DFT results

Compound, Space group, Functional, Result
NpIn₂HgBr₆, R3, r2SCAN+rVV10, formation energy from the elements -1.05 eV per atom
Ga₂AgSc₅, I4/mcm, DFT (r2SCAN), ωp 1.61 eV; rms Fermi velocity ⟨v_F²⟩^(1/2) 1.52 ×10⁵ m/s; ρλ 32.2 ×10⁻¹⁶ Ω m²; lowest Drude plasma frequency 1.43 eV; largest principal value of ωp 1.70 eV; ρ × λ (best axis) 30.6 ×10⁻¹⁶ Ω m²
Sr2Ag5Ga5, Pmmm, DFT (r2SCAN), "CIELAB lightness L* 83; color coordinate a* -2; colour coordinate b* 1; CIE 1976 a,b chroma 2"
GaAuSe₂, I4̄2m, r2SCAN+rVV10, EFG Vzz (Ga) 0.99 ×10²¹ V/m²; EFG asymmetry parameter η at the Ga site 0.00; magnitude of e²qQ/h at the Ga site 4.10 MHz; highest nuclear quadrupole resonance frequency of gallium 2.05 MHz; EFG Vzz (Se) 11.6 ×10²¹ V/m²; EFG asymmetry parameter η at the Se site 0.53